When the (110) surface of cubic ZrIr2Zn (Fm-3m) (thickness t = 6.6 Å) is calculated with r2SCAN-L, the WF is 4.40 eV. When the (001) surface of tetragonal W2Cr (I4/mmm) (thickness t = 13.7 Å) is calculated with HSE06, the WF is 4.23 eV. We ran r²SCAN on the (100) surface of orthorhombic NbRhNi (Amm2) (thickness t = 17.3 Å) and found that its WF is 4.45 eV. We ran r2SCAN+D3(BJ) on a 2D sheet of monoclinic VPt2S4Te2 (C2/m) (1 ML) (remark: doubtful: the cells may differ in a second way, such as a distortion that only some of them made, so their differences needn't come from the stated change) and found that its WF is 5.41 eV.